Calculated properties

formula; symmetry; system; method; remark; result
AsOYZn; P4/nmm, no. 129; -; DFT-r2SCAN; -; hole eff. mass (directional harmonic avg.) 0.372 mₑ
SnGeSi6; I-4; -; TASK; -; hole eff. mass (directional harmonic avg.) 0.189 mₑ
AuLiO4Sr2; P4/mmm, no. 123; biaxial ε∥ = -1%, (001) plane; mBJ; -; hole eff. mass (directional harmonic avg.) 1.500 mₑ
AlKSTe; I212121, no. 24; -; DFT-r2SCAN; doubtful; hole eff. mass (directional harmonic avg.) 0.748 mₑ
alpha-carbon tetrafluoride; -; P = 3 GPa; PBEsol+D3(BJ); doubtful; hole eff. mass (directional harmonic avg.) 5.629 mₑ
NO2ScZr; Imma, no. 74; -; DFT-PBEsol; doubtful: the gap is so narrow that the bands may be inverted; hole eff. mass (directional harmonic avg.) 0.208 mₑ
Tl2Ag2SeS; Ima2; -; DFT-r2SCAN; -; "hole eff. mass (directional harmonic avg.) 0.656 mₑ; relative energy vs. P4mm ordering 0.250 meV/atom"
Pt2S2Se4Ti; Cm, no. 8; -; r²SCAN+D3(BJ); -; hole eff. mass (directional harmonic avg.) 0.614 mₑ
Bi2Ca5O2; P4/mmm, no. 123; -; DFT-r2SCAN; -; hole eff. mass (directional harmonic avg.) 0.222 mₑ
Hf2Se10Sn2Zr; P-3m1, no. 164; -; EV93; -; hole eff. mass (directional harmonic avg.) 0.310 mₑ
SSeTi; I212121, no. 24; uniaxial [010] strain of +2%, laterally clamped; DFT-r2SCAN; -; "hole eff. mass (directional harmonic avg.) 1.041 mₑ; E(ε) − E(0) 0.392 meV/atom; axial stress under uniaxial loading (tensile positive) 0.361 GPa"
ordered Mg0.5Cd0.25Zn0.25O; P3m1, no. 156; -; optPBE-vdW; -; hole eff. mass (directional harmonic avg.) 1.034 mₑ
potassium peroxide; Cmce, no. 64; uniaxial [100] strain of +1.5%, laterally clamped; DFT (LDA); -; "hole eff. mass (directional harmonic avg.) 3.485 mₑ; E(ε) − E(0) 1.018 meV/atom; axial stress under uniaxial loading (tensile positive) 1.250 GPa"
AlB2BiO6; C2, no. 5; [100]–[010] shear strain: +3.38%; GLLB-SC; doubtful; hole eff. mass (directional harmonic avg.) 2.524 mₑ
C14H10P4; P-1; -; TASK; -; hole eff. mass (directional harmonic avg.) 1.921 mₑ
cubic HOY; F-43m, no. 216; -; DFT-r2SCAN; -; hole eff. mass (directional harmonic avg.) 1.710 mₑ
CaSc2O4; Fd-3m; -; DFT-PBEsol; -; "hole eff. mass (directional harmonic avg.) 1.517 mₑ; Voigt–Reuss–Hill shear modulus 50.77 GPa; Young's modulus E in the Hill approximation 136.3 GPa; elastic stiffness c11 181.6 GPa; elastic stiffness c12 124.8 GPa"
OSeZn2; P-4m2, no. 115; -; DFT-r2SCAN; doubtful; hole eff. mass (directional harmonic avg.) 0.663 mₑ
β-lithium nitride; -; [11-20]–[1-100] shear strain: +4.5%; GLLB-SC; -; hole eff. mass (directional harmonic avg.) 1.355 mₑ
coesite (silica); -; biaxial ε∥ = +2%, (100) plane; DFT-PBEsol; -; "hole eff. mass (directional harmonic avg.) 3.167 mₑ; median photon energy of the optical transitions 12.76 eV; E(ε) − E(0) 4.983 meV/atom; direction-averaged in-plane stress σip (positive for tension) 3.691 GPa"
cesium iodate; R3m, no. 160; -2.4% biaxial strain parallel to (0001), zero out-of-plane strain; DFT-r2SCAN; doubtful: two programs disagree under PBEsol; hole eff. mass (directional harmonic avg.) 0.828 mₑ
post-aragonite calcium carbonate; Pmmn, no. 59; -; DFT-HSE06; doubtful; hole eff. mass (directional harmonic avg.) 1.399 mₑ
ordered Y3Sc0.5In0.5N4; P2/m, no. 10; uniaxially strained by -1.6% along [100]; DFT-r2SCAN; -; "hole eff. mass (directional harmonic avg.) 0.521 mₑ; E(ε) − E(0) 3.407 meV/atom; axial stress under uniaxial loading (tensile positive) -4.713 GPa"
CH7P7O4; Pc; -; mTASK; doubtful; hole eff. mass (directional harmonic avg.) 4.560 mₑ